Simulation summary

Task: estimate the r²SCAN+rVV10+SOC result for Pb incorporated on the Mo sublattice (PbMo) (site 2 of 3) in Ti₂Mo₅ [R3̄m, no. 166] (1/20 substitution).
Answer: ΔE_sub 1.63 eV

Task: estimate the rVV10 result for Se incorporated on the I sublattice (SeI) (site 3 of 3) in LuSbI₆ [C2, no. 5] (1/24 substitution).
Answer: ΔE_sub 1.77 eV

Q: What does r2SCAN give for Re substituting for Pd (site 2 of 2) in TiAl3-type Pd3In [I4/mmm] (1 in 24)?
A: The ΔE_sub is 2.79 eV.

Task: estimate the SevenNet-0 (machine-learned potential) result for N incorporated on the S sublattice (NS) (site 4 of 7) in NbW₃S₇Te [P3m1, no. 156] (1/21 substitution) (remark: doubtful: it includes the strain energy of another functional's geometry).
Answer: ΔE_sub 2.89 eV

Task: estimate the TPSS result for Ga incorporated on the Al sublattice (GaAl) in BaAgAlH₆ [F4̄3m, no. 216] (1/4 substitution) (remark: doubtful: it includes the strain energy of another functional's geometry).
Answer: ΔE_sub 1.09 eV

Task: estimate the r2SCAN result for Ni substituting for Cu (site 2 of 3) in ScCu2InO4 [C2/m] (1 in 8).
Answer: ΔE_sub 0.62 eV

Task: estimate the SevenNet-0 (machine-learned potential) result for C incorporated on the N sublattice (CN) in LiUN₂ [I4₁/amd, no. 141] (1/16 substitution).
Answer: ΔE_sub 2.59 eV

Task: estimate the N12 result for N incorporated on the C sublattice (NC) in Sc₄C₂SSe [P6̄m2, no. 187] (1/8 substitution) (remark: doubtful: it includes the strain energy of another functional's geometry).
Answer: ΔE_sub -2.57 eV

Task: estimate the MACE-MPA-0 (machine-learned potential) result for N incorporated on the C sublattice (N_C) (next to 3 Ta and 3 V) in TaVCrC₂ [R3m, no. 160] (1/14 substitution).
Answer: ΔE_sub -0.94 eV

Task: estimate the HSE06 result for Pt substituting for Au (site 4 of 7) in Au13Cu3 [Amm2] (1 in 26).
Answer: ΔE_sub -0.01 eV

Q: What does GAM give for Sb substituting for S in Zn4SSe3 [P-43m] (1 in 4)?
A: The ΔE_sub is 2.63 eV.

Task: estimate the HSE06 result for Se incorporated on the O sublattice (SeO) (site 1 of 4) in CaGa₄O₇ [C2/c, no. 15] (1/14 substitution) (remark: doubtful: it includes the strain energy of another functional's geometry).
Answer: ΔE_sub 3.81 eV

Q: What does PET-OMAD-S (machine-learned potential) give for Ti incorporated on the Zr sublattice (TiZr) in ZrNi₂Si₂ [I4/mmm, no. 139] (1/5 substitution)?
A: The ΔE_sub is 1.02 eV.

Task: estimate the r2SCAN result for Ir incorporated on the Mg sublattice (IrMg) in magnesium metasilicate post-perovskite [Cmcm, no. 63] (1/6 substitution).
Answer: ΔE_sub 8.69 eV

Task: estimate the mBEEF result for Tl incorporated on the Al sublattice (TlAl) in YAg₈Al₄ [C2/m, no. 12] (1/8 substitution).
Answer: ΔE_sub 1.34 eV

Task: estimate the SevenNet-0 (machine-learned potential) result for Cl incorporated on the S sublattice (ClS) (site 2 of 2) in Y₄AgSeS₂ [P2/m, no. 10] (1/8 substitution).
Answer: ΔE_sub 1.65 eV

Q: What does PBEsol give for V substituting for Ge in rutile GeO2 [P42/mnm] (1 in 8)?
A: The ΔE_sub is -1.88 eV.

Task: estimate the LDA result for Lu incorporated on the Sc sublattice (LuSc) in Sc₂Mn₃Al [R3̄m, no. 166] (1/8 substitution) (remark: doubtful: it includes the strain energy of another functional's geometry).
Answer: ΔE_sub 0.36 eV

Task: estimate the PBEsol result for As incorporated on the S sublattice (AsS) in Ag₂HgSnS₂Te₂ [C2, no. 5] (1/8 substitution).
Answer: ΔE_sub 0.98 eV

Q: What does MACE-MPA-0 (machine-learned potential) give for Zn substituting for Al in MnAl2Si [P63/mmc] (1 in 16)?
A: The ΔE_sub is 0.42 eV.

Task: estimate the r2SCAN result for Co substituting for Cu in Cu2CrGaO4 [C2/m] (1 in 8).
Answer: ΔE_sub 0.48 eV

Q: What does r2SCAN give for Ru incorporated on the Rh sublattice (RuRh) in HfRh₂Ga [I4/mmm, no. 139] (1/16 substitution)?
A: The ΔE_sub is 0.49 eV.

Q: What does N12 give for Te substituting for Ir in IrO2 [P42/mnm] (1 in 16) (remark: doubtful: it includes the strain energy of another functional's geometry)?
A: The ΔE_sub is 0.39 eV.

Q: What does optB88-vdW give for Ga substituting for Zn (next to 6 La and 3 Mg) in MgLaZn [P31m] (1 in 9) (remark: doubtful: it includes the strain energy of another functional's geometry)?
A: The ΔE_sub is -0.70 eV.